Crystal	Symmetry	Theory	Result
La2RhSe	R-3m	r²SCAN+rVV10	formation energy per atom -1.45 eV/atom
Ba2Pd5Au12	R-3m	r2SCAN	cell volume per atom 19.5 A^3/atom
ZnNiCr4S8	F-43m	r2SCAN	mean combined spin moment of each Ni atom and the polarization it induces 1.67 μB; mean combined spin moment of each Cr atom and the polarization it induces 2.92 μB
Ca5Pt2Au2	Cmce	r2SCAN	Pt 5d orbital occupancy per atom 9.5; platinum 5d band centre (filled states only, Fermi level at zero) -2.94 eV; Au 5d orbital occupancy per atom 9.9; gold 5d band centre (filled states only, Fermi level at zero) -4.79 eV